Simulation summary

BaAgAs [I41md] / r2SCAN+rVV10 / mean Ba Bader volume 27.2 Å3 / mean Ag Bader volume 24.5 Å3 / mean As Bader volume 30.4 Å3
NaBi2SbO6 [R3] / r²SCAN / mean Na Bader volume 7.6 Å3 / mean Bi Bader volume 19.3 Å3 / mean Sb Bader volume 9.3 Å3 / mean O Bader volume 14.5 Å3
Ba2ZrSe2S2 [I4/mmm] / r2SCAN+rVV10 / hole eff. mass (ab plane) 1.5 m_e / c-axis hole effective mass 0.49 m_e
La12Co6Sn [Im-3] / r²SCAN / 5s-projected electron count per Sn site in the occupied bands 1.5 / barycentre of the filled part of the Sn 5s band referenced to the Fermi energy -7.03 eV / 5p-projected electron count per Sn site in the occupied bands 3.0 / barycentre of the filled part of the Sn 5p band referenced to the Fermi energy -1.66 eV
Pt7InGe2Bi2 [I4/mmm] / r²SCAN / 6p-projected electron count per Bi site in the occupied bands 3.0 / barycentre of the filled part of the Bi 6p band referenced to the Fermi energy -3.47 eV
Sc6SnP2S3 [C2/m] / r²SCAN / Sc-3d N(E_F) per eV per Sc atom 0.55 / Sn-5s N(E_F) per eV per Sn atom 0.003 / Sn-5p N(E_F) per eV per Sn atom 0.25 / P-3p N(E_F) per eV per P atom 0.058 / S-3p N(E_F) per eV per S atom 0.059
Y2Ga2Sn [P4/mbm] / r²SCAN / real part of the relative permittivity at 633 nm 2.8 / ε″(633 nm) 25
FePd3Pt2 [Cmmm] / r²SCAN / G 75.6 GPa / modulus of elasticity in tension 203 GPa / negative ratio of transverse to axial strain 0.34 / density 14.5 g cm⁻³ / K 214 GPa / universal anisotropy index A^U 0.86